Formula, Symmetry, Case, Method, Remark, Result
α-AlF3(01-12) with one added AlF3 unit, -, "reaction Al* + 3 F* + CF3COOH(g) → AlF2(CF3COO)(g) + HF(g) at the added Al atom (originally bonded to 5 F), 1.92 nm² cell", r²SCAN+rVV10, this method missed its lab check on which materials etch, overall reaction energy per atom removed 3.28 eV
Ge(100)-(2×1):H (one H on each dimer atom) with 1.6 H per nm² replaced by Cl, -, "removal of one surface atom as GeCl2(g), cell area 1.28 nm²", r²SCAN+rVV10, not checked against measurements; an upper bound, "lowest-energy removal cost among the sites examined, any ligands taken off the surface 4.62 eV"
Si, -, "substitutional Au impurity complexed with a substitutional Te impurity, charge 0, spin 1/2, about Cs symmetry, nucleus: Si with 4 Si at 2.36 to 2.37 Å, 3.81 Å from the atom with the most spin, mean of 2 alike", PBEsol on HSE06 geometries, -, atomic spin population (Voronoi partitioning) 0.041 electrons
a single Al adatom on Cu(100) under 1.5% of biaxial compression, -, -, r²SCAN+rVV10, -, energy change for site exchange with a surface atom -0.158 eV
the aqueous equilibrium [Pt(H2O)4]²⁺ + I⁻ ⇌ [PtI(H2O)3]⁺ + H2O, -, -, r²SCAN-D4/SMD//B3LYP-D4 with no outer waters, the same calculation in ωB97M-V/SMD missed its lab check; the method's mean absolute error on like measurements is 10.1 log units, decadic logarithm of the complexation constant at 25 °C 16.2
monoclinic Ga₂O₃, -, "N atom occupying an O lattice site complexed with a H interstitial, O site with 3 Ga ligands, mean bond length 1.91 Å, net spin moment 1 μB when the charge is +3 and 0 μB when it is +2, metastable geometry at charge +2", DD-r²SCAN, "the pair isn't bound at some charges; the host also self-traps holes; such barriers missed their lab check, and real ones can be far lower", "classical activation energy for hole capture at charge +2, from the CC diagram 0.08 eV; ΔE_b for h⁺ capture (Marcus), initial charge state +2 0.12 eV"
"freestanding HfO₂ membrane with (011) faces and 8 cation layers, derived from the polar oIII polymorph (Pca2_1)", -, "polarization along c, +P face with 1 extra O²⁻ and −P face short of 1 O²⁻, per 37 Å² surface cell", HSE06 on r²SCAN+rVV10 geometries, not checked against measurements; the bare film is only metastable; it may have no barrier to the lower form; only metastable, "change in ionization potential relative to the bare film (from the bulk VBM, averaged over both surfaces) 0.14 eV"
elementary step WOF* → WF* + O* on Si-terminated WSi₂(112) (tetragonal phase) at an initial O* coverage of 9.6 nm⁻², -, A = 1.24 nm², optB88-vdW//rev-vdW-DF2, "the same calculation in rev-vdW-DF2 missed its lab check on clean surfaces' barriers; the surface itself rearranges; the layer rearranges into a higher form than its reference, and a lower one may exist; the layer has a lower arrangement that the search missed; the barrier may be too high, as the path starts above the reactants' lowest state; the saddle has no imaginary mode on a rigid slab; the search may have missed a lower arrangement of the layer; may include a further rebuilding of the surface; the barrier may be too low, as DFT didn't follow the whole path", forward activation barrier from the adsorbed reactant 2.10 eV
reaction HfCp2(NH)Cl2* → HfCp2(NH)Cl* + Cl* on Hf/N-terminated HfN(100), -, -, rev-vdW-DF2, this method puts whole depositions too far uphill, "energy change of the surface reaction, each species adsorbed on its own -0.73 eV"
β-CSi, -, "vanadium atom occupying a Si lattice site, total spin moment of 1 μB in the 0 charge state and 2 μB in the -1 charge state", HISS, "from an extrapolated curve; such barriers missed their lab check, and real ones can be far lower", "classical activation energy for hole capture at charge -1, from the CC diagram 1.96 eV"
Ga on Si's site near the interface of Si3N4 on the polar faces of Al0.25Ga0.75N, -, "1.9 Å into the amorphous Si3N4 from interface 1, the metal face, (0001), of Al0.25Ga0.75N against Si3N4, at a site bonded to 4 N", HSE06, one site in one model; the defect moves or rebonds away from this site, "total spin magnetic moment (q = 0) 1 μB; minimum bond length at the Ga atom (Ga–H bond), charge state 0 1.706 Å; partial charge of the gallium atom from intrinsic atomic orbitals, charge state 0 0.81 e; largest Hirshfeld atomic magnetic moment, on N, in charge state 0 0.61 μB"
gaseous InCp3, -, name: tris(cyclopentadienyl)indium, ωB97M-V//ωB97X-D3(BJ), -, cation relaxation energy (E_relaxed − E_neutral geometry) -0.57 eV
gas-phase dissociation Nb(O)H(OiPr)2 → NbO(OiPr)2 + H, -, -, ωB97M-V//ωB97X-D3(BJ), not checked against measurements, 0 K bond dissociation energy 3.16 eV
dissociation of adsorbed SiCl₃N(C(CH₃)(NCH(CH₃)₂))(CH(CH₃)₂) into adsorbed iPr-amd and adsorbed SiCl₃ on the Ni/Si-terminated NiSi(010) surface (axes b < a < c), -, "iPr-amd: N,N'-diisopropylacetamidinate", optB88-vdW//rev-vdW-DF2, "the same calculation in rev-vdW-DF2 missed its lab check; the path may rise further; only an estimate, as no saddle converged", "transition-state level on the energy profile, with the gas-phase reactant as zero -0.43 eV"
In-Zn-O in the amorphous phase (In:Zn at. ratio 1:3), -, "O atom (bonded to 4 Zn; 2.52 Å from the defect) at interstitial H (charge -1; as H on metal; nearest metals Zn at 1.5 Å, Zn at 1.8 Å, Zn at 2.1 Å, Zn at 2.7 Å and Zn at 3.1 Å)", LAK on r²SCAN geometries, such values missed their lab check; a learned potential made the glass; usually not the lowest form at this charge, ¹⁷O quadrupole coupling constant (C_Q) 2.18 MHz
zinc-blende ZnSe, F-43m, "In on Zn's site next to Li on Zn's site, charge 0, Cs symmetry, local vibrational mode: the highest of 3", PBEsol at r²SCAN's lattice, -, vibrational wavenumber in the harmonic approximation using a cell with 64 sites and a single k point 400 cm-1